First-principles data

| Formula | Symmetry | Case | Functional | Remark | Result |
|---|---|---|---|---|---|
| YGaAl2N4 | C2/m | (010) surface, 6.1 Å film | PET-OMat-S (machine-learned potential) | - | γ_surf 1.6 J m-2 |
| Fe5Co2Ni3 | P2/m, no. 10 | Pt atom occupying a Fe lattice site (site 2 of 3), 10% Pt | RPBE | - | electronic DOS in a window of about ±0.4 eV centered on the Fermi energy 0.910 states/eV per atom; near-EF spin polarization -40.46 %; net spin magnetization integrated over the cell 33.23 μ_B; maximum site-projected spin moment 2.660 μ_B |
| SiGe | P3m1, no. 156 | Sn atom occupying a Ge lattice site (site 2 of 6), 1 in 18 | PBEsol+D3(BJ) | doubtful: it includes the strain energy of another functional's geometry | energy of substitution 0.4 eV |
| MoN(10-10) | P6_3/mmc, no. 194 | 9.9 Å film | GGA-PBE | - | γ_surf 1.9 J m-2 |
| Cd3Hg2S5 | R3m | neutral Cd vacancy (site 3 of 3), 30-atom cell, from the pure elements | DFT-LDA | doubtful: it includes the strain energy of another functional's geometry | formation energy E_f 3.9 eV |
| SnGe2Se2Te(11-20) | P3m1, no. 156 | 4.1 Å film | GGA-PBE | - | ionization energy 4.9 eV |
| Zn4SnGeSi2N8 | P1, no. 1 | - | PW91 | - | hole effective mass (harmonic mean over directions) 0.626 m0; excess enthalpy over a mechanical mixture of Pc Zn2GeSiN4 and Pc Zn2SnSiN4 1.020 meV per atom |
| Be12Pt | I4/mmm, no. 139 | neutral interstitial C, 52-atom cell | PW91 | - | electronic DOS in a window of about ±0.4 eV centered on the Fermi energy 0.167 states/eV per atom |
| W2MoGe2Si4 | Fmm2 | (100) surface, 4.6 Å film | r2SCAN+SOC | - | calculated VBM–CBM gap 0.0 eV |
| L21 Ni2MnSn(110) | - | 8.4 Å film | GGA-PBEsol | - | γ_surf 1.5 J m-2 |
| LaScNb2O8 | I-4, no. 82 | neutral vacant Nb site (site 1 of 2), 24-atom cell | GGA-PBEsol | - | net spin magnetization integrated over the cell 5 μ_B; maximum site-projected spin moment 0.820 μ_B |
| Sc4InGa | P-6m2 | - | DFT-LDA | doubtful | electronic DOS in a window of about ±0.4 eV centered on the Fermi energy 1.087 states/eV per atom |